First-principles data

rock salt MgS was studied in RPA@r2SCAN, where its energy relative to the zinc blende structure equals -45.34 meV/atom.